Task: estimate the PBE+D4 result for ordered Al₀.₆₂₅Ga₀.₃₇₅N (P-4, no. 81) (-1.2% biaxial strain parallel to (100)).
Answer: energy difference ΔE with respect to the unstrained lattice 2.714 meV atom⁻¹ and mean in-plane stress σ∥ (positive = tensile) -3.407 GPa

Task: estimate the PET-OMAD-S (machine-learned potential) result for Li₂CdZnP₂ (R3m, no. 160) (+1% biaxial strain parallel to (0001)).
Answer: energy difference ΔE with respect to the unstrained lattice 1.427 meV atom⁻¹ and mean in-plane stress σ∥ (positive = tensile) 1.329 GPa

Task: estimate the r2SCAN result for SnGeSi₂O₈ (C2, no. 5) (+3% biaxial strain parallel to (001)).
Answer: energy difference ΔE with respect to the unstrained lattice 3.257 meV atom⁻¹ and mean in-plane stress σ∥ (positive = tensile) 1.117 GPa

Q: What does PET-MAD-S 1.6 (machine-learned potential) give for PbSnSTe (C2/m) (+0.5% uniaxial strain along [010])?
A: The energy difference ΔE with respect to the unstrained lattice is 0.112 meV atom⁻¹ and the σ (uniaxial, tension positive) is 0.239 GPa.